crystal	symmetry	system	method	remark	result
InGaN2	P3m1	-1.5% biaxial strain in the (0001) plane	PET-OMAD-S (machine-learned potential)	-	lowest optical-branch frequency at the BZ center (negative for an imaginary mode) 97.87 cm-1
trigonal CrS2	P-3m1, #164	-	MACE-MPA-0 (machine-learned potential)	doubtful: it includes the strain energy of another functional's geometry	energy relative to the R-3m phase -19.42 meV atom⁻¹
Ba3Ca3AlBiO2	P-4m2	-	PBE	without LO-TO splitting	highest optical phonon frequency at Γ 354 cm-1
rhombohedral ZnSn3S4	R-3m, #166	cell parameters taken from CdSn3S4	PBE	-	average nearest-neighbor distance 2.853 angstrom; ⟨dNN⟩ (Zn site, 6-fold coordination) 2.715 angstrom